Compound & Symmetry & System & Functional & Remark & Result \\
\hline
2H-WSe2 (P63/mmc) with Si on 2.08% of the Se sites (6.7×10²⁰ cm⁻³) & - & bulk layered crystal, periodic array of neutral dopants, at the undoped r2SCAN+rVV10 lattice, no spin-orbit coupling & HSE06 on r2SCAN+rVV10 geometries & not checked against measurements & calculated mean in-gap impurity-band position ⟨E_IB⟩ − E_VBM 1.09 eV; calculated lower edge of the impurity band (IB) in the bandgap relative to E_V 1.07 eV; calculated top of the impurity band in the band gap, measured from the valence band maximum 1.23 eV; electron filling of the in-gap dopant band 0.0 %; weight of the in-gap impurity states on the Si site 27 %; total projected weight of the in-gap impurity states on Si's neighbors 24 % \\
Pd_Mo defect 4.6 Å below the Mo(100) surface & - & - & RPBE on rescaled rev-vdW-DF2 geometries & the same calculation in rev-vdW-DF2 missed its lab check on pure metals & substitutional energy of Pd at the Mo site (μ_Pd and μ_Mo from the pure solids) 0.84 eV \\
trimethylsilylated amorphous SiO2 (2.1 OSiMe3 and 2.1 OH per nm²) & - & one impact of a neutral 50 eV Ar atom, θ = 0°, aim point 0.1 Å from the topmost Si atom, impact parameters 1.55 Å to H at 1.8 Å above the top and 1.67 Å to H at 1.9 Å above the top, T = 0 K, depth positive below the host's topmost atom and negative above & r2SCAN molecular dynamics & the total energy wasn't well conserved; one trajectory, not a mean; a learned potential made the glass & ΔE_pot at 24.6 fs 24.72 eV; ΔE_pot at 51.1 fs 17.73 eV; ΔE_pot at 74.4 fs 25.33 eV; ΔE_pot at 114.7 fs 29.76 eV; ΔE_pot at 317.2 fs 18.92 eV \\
zinc-blende GaP & F-43m & S on P's site next to a vacancy of Ga, in its lowest form at each charge & DFT-r2SCAN & not checked against measurements & lowest eigenvalue of the elastic dipole tensor in charge state -1, with the Fermi level at the VBM (positive for lattice expansion) -10.1 eV; intermediate principal value of the elastic dipole tensor (positive = expansive) for charge state -1, Fermi level at the VBM -4.1 eV; highest principal component of the elastic dipole tensor, P_max (charge state -1, Fermi level at the valence band maximum, positive for expansion of the host) -2.7 eV \\
heavily N-doped Si3Ge (P-4m2) with 3.12% substitution on the Ge sublattice (3.8×10²⁰ cm⁻³) & - & ordered alloy, periodic array of neutral dopants, at the undoped r2SCAN lattice, site symmetry m & DFT-r2SCAN & not checked against measurements; another form is close in energy, and other methods may prefer it & ⟨d_NN⟩ around N 2.177 angstrom; min. NN distance of N 1.849 angstrom; maximum nearest-neighbour distance of N 3.156 angstrom; displacement Δr of N relative to the host lattice site 0.58 angstrom; mag. moment/dopant 1 μB; mean radius R_1 of the replaced atom's first coordination shell in the dopant-free host 2.396 angstrom \\
reactant complex of the gas-phase ligand exchange Mo(N(CH3)2)4 + Al(CH3)3 → Mo(N(CH3)2)3(CH3) + Al(N(CH3)2)(CH3)2 & - & S = 0 & ωB97X-V & spin-contaminated & distance between the Al and N atoms that become bonded in the reaction 1.99 angstrom; MBO of the Al–N bond that forms in the reaction 0.47 \\
Mn substituting for Si at the (131) twin boundary in C54 TiSi2 & - & 2.74 solute atoms per nm², with a the shortest axis and c the longest & PBEsol + Landauer transport & the same calculation in r2SCAN missed its lab check on pure metals' clean boundaries; what a magnetic solute adds depends strongly on the functional; may not be converged & AR_↑ 4.22 fΩ m²; specific resistance for spin-down electrons 3.92 fΩ m² \\
sinoite (Si2N2O) & - & complex of an O vacancy defect and an Al-for-Si substitution, charge -1, C1 symmetry, local vibrational mode: the highest of 2, mostly of atoms other than the defect's Al, in a phonon gap & DFT-r2SCAN & its lab check passed, but had no case like this & wave number within the harmonic approximation 867 cm-1 \\